Computed values

orthorhombic La₂NiC₄ (Ibam) / DFT (r2SCAN) / ratio of absorption cross-section to particle volume for a small sphere suspended in water at wavelengths of 400 to 700 nm: 21 μm²/μm³ / ratio of absorption cross-section to particle volume for a small sphere suspended in water at wavelengths of 700 to 1350 nm: 8.3 μm²/μm³
tetragonal Zn₄Ga₄Al (I4/mmm) / DFT (r2SCAN) / ratio of absorption cross-section to particle volume for a small sphere suspended in water at wavelengths of 400 to 700 nm: 2.9 μm²/μm³ / ratio of absorption cross-section to particle volume for a small sphere suspended in water at wavelengths of 700 to 1350 nm: 0.94 μm²/μm³
orthorhombic Ca₃Pd₄Sb₄ (Immm) / DFT (r2SCAN) / ratio of absorption cross-section to particle volume for a small sphere suspended in water at wavelengths of 400 to 700 nm: 14 μm²/μm³ / ratio of absorption cross-section to particle volume for a small sphere suspended in water at wavelengths of 700 to 1350 nm: 10 μm²/μm³
tetragonal La₂Ni₃ZnAs₄ (P-4m2) / DFT (r2SCAN) / ratio of absorption cross-section to particle volume for a small sphere suspended in water at wavelengths of 400 to 700 nm: 15 μm²/μm³ / ratio of absorption cross-section to particle volume for a small sphere suspended in water at wavelengths of 700 to 1350 nm: 6.5 μm²/μm³
monoclinic La₂IrAgIn (P2₁/m) / DFT (r2SCAN) / ratio of absorption cross-section to particle volume for a small sphere suspended in water at wavelengths of 400 to 700 nm: 17 μm²/μm³ / ratio of absorption cross-section to particle volume for a small sphere suspended in water at wavelengths of 700 to 1350 nm: 5.8 μm²/μm³
monoclinic Mg₈Rh₂Cu (C2/m) / DFT (r2SCAN) / ratio of absorption cross-section to particle volume for a small sphere suspended in water at wavelengths of 400 to 700 nm: 18 μm²/μm³ / ratio of absorption cross-section to particle volume for a small sphere suspended in water at wavelengths of 700 to 1350 nm: 4.7 μm²/μm³
orthorhombic TaNb₂MoCo₂ (Fmm2) / DFT (r2SCAN) / ratio of absorption cross-section to particle volume for a small sphere suspended in water at wavelengths of 400 to 700 nm: 9.9 μm²/μm³ / ratio of absorption cross-section to particle volume for a small sphere suspended in water at wavelengths of 700 to 1350 nm: 3.2 μm²/μm³
rhombohedral PtCuZn₆ (R-3m) / DFT (r2SCAN) / ratio of absorption cross-section to particle volume for a small sphere suspended in water at wavelengths of 400 to 700 nm: 16 μm²/μm³ / ratio of absorption cross-section to particle volume for a small sphere suspended in water at wavelengths of 700 to 1350 nm: 3.8 μm²/μm³